crystal & space group & method & result \\
\hline
Ca2HfTiP4 & P2/m & DFT-r2SCAN & imaginary part of the dielectric constant due to interband transitions at 0.5 eV 2.8; imaginary part of the dielectric constant due to interband transitions at 0.75 eV 3.4; imaginary part of the dielectric constant due to interband transitions at 1 eV 18; imaginary part of the dielectric constant due to interband transitions at 1.25 eV 22; imaginary part of the dielectric constant due to interband transitions at 1.5 eV 19; imaginary part of the dielectric constant due to interband transitions at 2 eV 10 \\
Hf$_5$Rh$_4$Cu & P4/mmm & DFT-r2SCAN & imaginary part of the dielectric constant due to interband transitions at 0.5 eV 58; imaginary part of the dielectric constant due to interband transitions at 0.75 eV 45; imaginary part of the dielectric constant due to interband transitions at 1 eV 36; imaginary part of the dielectric constant due to interband transitions at 1.25 eV 22; imaginary part of the dielectric constant due to interband transitions at 1.5 eV 18; imaginary part of the dielectric constant due to interband transitions at 2 eV 9.2 \\
Ca$_2$Pd$_3$AgAl$_4$ & P-4m2 & DFT-r2SCAN & imaginary part of the dielectric constant due to interband transitions at 3 eV 4.2; imaginary part of the dielectric constant due to interband transitions at 5 eV 5.3 \\
Sr$_2$Ni$_3$PdSb$_4$ & P-4m2 & DFT-r2SCAN & imaginary part of the dielectric constant due to interband transitions at 3 eV 8.1; imaginary part of the dielectric constant due to interband transitions at 5 eV 7.7 \\
LaYPtZn & Amm2 & DFT-r2SCAN & imaginary part of the dielectric constant due to interband transitions at 3 eV 8.1; imaginary part of the dielectric constant due to interband transitions at 5 eV 6.5 \\
Mg$_4$RhIrSn$_2$ & P-6m2 & DFT-r2SCAN & imaginary part of the dielectric constant due to interband transitions at 3 eV 7.8; imaginary part of the dielectric constant due to interband transitions at 5 eV 7.7 \\
Ti2CrCo & P4/mmm & DFT-r2SCAN & imaginary part of the dielectric constant due to interband transitions at 0.5 eV 36; imaginary part of the dielectric constant due to interband transitions at 0.75 eV 30; imaginary part of the dielectric constant due to interband transitions at 1 eV 23; imaginary part of the dielectric constant due to interband transitions at 1.25 eV 25; imaginary part of the dielectric constant due to interband transitions at 1.5 eV 26; imaginary part of the dielectric constant due to interband transitions at 2 eV 23 \\
Pd$_2$Ag$_3$Au$_4$ & C2/m & DFT-r2SCAN & imaginary part of the dielectric constant due to interband transitions at 3 eV 9.0; imaginary part of the dielectric constant due to interband transitions at 5 eV 4.5 \\
CuAu2Zn & I4/mmm & DFT-r2SCAN & imaginary part of the dielectric constant due to interband transitions at 0.5 eV 28; imaginary part of the dielectric constant due to interband transitions at 0.75 eV 15; imaginary part of the dielectric constant due to interband transitions at 1 eV 4.6; imaginary part of the dielectric constant due to interband transitions at 1.25 eV 2.1; imaginary part of the dielectric constant due to interband transitions at 1.5 eV 1.2; imaginary part of the dielectric constant due to interband transitions at 2 eV 0.84 \\
Ni$_5$Cu$_2$Ga & I4/mmm & DFT-r2SCAN & imaginary part of the dielectric constant due to interband transitions at 3 eV 9.3; imaginary part of the dielectric constant due to interband transitions at 5 eV 6.4 \\
MnCoPtZn & F-43m & DFT-r2SCAN & imaginary part of the dielectric constant due to interband transitions at 3 eV 16; imaginary part of the dielectric constant due to interband transitions at 5 eV 6.6 \\
MgPd$_9$Sn$_2$ & P4/mmm & DFT-r2SCAN & imaginary part of the dielectric constant due to interband transitions at 3 eV 11; imaginary part of the dielectric constant due to interband transitions at 5 eV 5.8 \\
Y$_2$GaBi & Cmcm & r²SCAN+rVV10 & imaginary part of the dielectric constant due to interband transitions at 3 eV 11; imaginary part of the dielectric constant due to interband transitions at 5 eV 11 \\
W$_5$P$_4$ & I4/m & DFT-r2SCAN & imaginary part of the dielectric constant due to interband transitions at 3 eV 16; imaginary part of the dielectric constant due to interband transitions at 5 eV 14 \\
indium bismuthide (InBi) & P6$_3$mc & r²SCAN+rVV10 & imaginary part of the dielectric constant due to interband transitions at 0.5 eV 5.3; imaginary part of the dielectric constant due to interband transitions at 0.75 eV 5.2; imaginary part of the dielectric constant due to interband transitions at 1 eV 7.8; imaginary part of the dielectric constant due to interband transitions at 1.25 eV 9.9; imaginary part of the dielectric constant due to interband transitions at 1.5 eV 9.8; imaginary part of the dielectric constant due to interband transitions at 2 eV 20 \\
Hf$_4$N$_3$ & I4/mmm & DFT-r2SCAN & imaginary part of the dielectric constant due to interband transitions at 3 eV 14; imaginary part of the dielectric constant due to interband transitions at 5 eV 4.9 \\
Mg5Pt2Bi2 & Cmce & DFT-r2SCAN & imaginary part of the dielectric constant due to interband transitions at 3 eV 9.0; imaginary part of the dielectric constant due to interband transitions at 5 eV 4.3 \\
ZrNb$_5$ & Cmmm & DFT-r2SCAN & imaginary part of the dielectric constant due to interband transitions at 3 eV 17; imaginary part of the dielectric constant due to interband transitions at 5 eV 17 \\
Pt$_4$AuP & C2/c & DFT-r2SCAN & imaginary part of the dielectric constant due to interband transitions at 0.5 eV 87; imaginary part of the dielectric constant due to interband transitions at 0.75 eV 49; imaginary part of the dielectric constant due to interband transitions at 1 eV 38; imaginary part of the dielectric constant due to interband transitions at 1.25 eV 30; imaginary part of the dielectric constant due to interband transitions at 1.5 eV 25; imaginary part of the dielectric constant due to interband transitions at 2 eV 19 \\
Ca$_2$PtCu & Amm2 & DFT-r2SCAN & imaginary part of the dielectric constant due to interband transitions at 3 eV 7.3; imaginary part of the dielectric constant due to interband transitions at 5 eV 4.7 \\
Rh$_3$Be$_5$ & Cmmm & DFT-r2SCAN & imaginary part of the dielectric constant due to interband transitions at 3 eV 16; imaginary part of the dielectric constant due to interband transitions at 5 eV 6.5 \\
KTl$_2$Sb & Cmcm & r²SCAN+rVV10 & imaginary part of the dielectric constant due to interband transitions at 3 eV 19; imaginary part of the dielectric constant due to interband transitions at 5 eV 3.2 \\
Sc$_2$CuSb$_4$ & P-4m2 & DFT-r2SCAN & imaginary part of the dielectric constant due to interband transitions at 3 eV 16; imaginary part of the dielectric constant due to interband transitions at 5 eV 6.8 \\
Ba$_3$Bi$_2$F & Cmcm & r²SCAN+rVV10 & imaginary part of the dielectric constant due to interband transitions at 3 eV 7.9; imaginary part of the dielectric constant due to interband transitions at 5 eV 5.6 \\